Computed values

Crystal, Space group, System, Theory, Result
hexagonal Ti2Pb2C (titanium lead carbide), #194, -, PBE, ΔHf -0.35 eV/atom
orthorhombic LuIrGe (lutetium iridium germanide), #62, "wavelength: 633, thickness: 10", "r2SCAN, from the optical spectrum", Drude plasma frequency 2.48 eV
monoclinic Cs3K2V3F11 (cesium potassium vanadium fluoride), #12, -, r2SCAN+U, ΔHf -3.02 eV/atom
Sr(OH)F, Pnma, -, r2SCAN+rVV10, ΔHf -2.87 eV/atom